When ordered Na₀.₅Li₀.₅S in P6₃/mmc (under biaxial strain of -3% in the (0001) plane) is calculated with WC, the hole effective mass (harmonic mean over directions) is 0.650 m_e, the ΔE vs. the undeformed cell is 8.595 meV/atom and the average in-plane stress (tensile positive) is -2.479 GPa.